compound  space group  system  theory  result
C8H14O6Se2  P-1  on the lattice of C8H14O6S2  OFR2  calculated band gap 4.40 eV
Mn4HgO5  I4/m  spins ferromagnetic  PBEsol+SOC  density of states within about 0.4 eV of the Fermi level 0.321 states/eV per atom; largest spin moment on one atom 4.324 μB; largest orbital moment on one atom, in size 0.004 μB